tetragonal MgRu4Si3(112) surface in No. 123; r²SCAN; work function φ 4.57 eV
tetragonal MgZr3Zn4(314) surface in No. 139; r²SCAN; work function φ 3.82 eV
orthorhombic K2NaMnO4 in No. 70; r²SCAN+U (remark: without LO-TO splitting); highest phonon wavenumber at q = 0 (without LO–TO splitting) 837 cm⁻¹
Ni6Zn2C in Fm-3m; r²SCAN; second-largest principal plasma energy ħω_p as a fraction of the largest 1; solar absorptance of a flat surface 38 %; light transmittance τ_v of a layer of thickness 10 nm under daylight illumination 32 %; localised surface plasmon Q factor (−ε_1/ε_2) for 633 nm light 0.42; optical reflectivity at a wavelength of 633 nm 57 %; polarization contrast in reflectance at 633 nm 0 points
O'3-sodium nickel oxide in No. 12, temperature: 300, grain: 20; Boltzmann equation in r²SCAN+U (remark: without scattering by spins); directionally averaged κ_L at 300 K (BTE, r2SCAN+U) 17.04 W m-1 K-1; minimum over directions of the lattice thermal conductivity κ_l at 300 K from Boltzmann transport using r2SCAN with a Hubbard U correction 8.30 W m-1 K-1; κ_L,max/κ_L,min at 300 K from the r²SCAN+U phonon BTE 3.57; average lattice thermal conductivity at 300 K for a grain size of 20 nm (r2SCAN+U) 8.52 W m-1 K-1
tetragonal ordered PtSe0.5S0.5 in No. 115; r²SCAN; G-modulus 30 GPa; Young's modulus of elasticity 82 GPa
Zn2PN3 in Cmc21; HSE06 with spin-orbit coupling where it matters, at 300 K; HSE06 electron DOS mass 0.34 m_0
tetragonal Cu4MnTe4 in No. 121; r²SCAN; net magnetic moment μ 0.41 Bohr magnetons per atom
monoclinic Ag2HgSnTeS3 in No. 8; HSE06; calculated E_gap 0.66 eV
tetragonal Zr2Co(101) surface in No. 140; r²SCAN; surface energy per unit area 1.86 J/m2
triclinic ordered GeSe0.25S0.75 in No. 2; Boltzmann equation in r²SCAN+D4; wave-like tunneling fraction of the lattice thermal conductivity at 300 K from the Boltzmann transport equation with r2SCAN 4.00 %; isotropic average of the lattice thermal conductivity tensor at 300 K (Boltzmann transport, r2SCAN meta-GGA) 3.98 W m-1 K-1; mean phonon Γ/ω (r2SCAN+vdW, 300 K) 1.2 %; r2SCAN BTE phonon thermal conductivity κ_ph in the direction of poorest heat conduction at 300 K 1.12 W m-1 K-1; κ_L,max/κ_L,min (r2SCAN+vdW, 300 K) 6.72
orthorhombic MoCoB2 in No. 62; PBEsol; net magnetic moment μ 0.00 Bohr magnetons per atom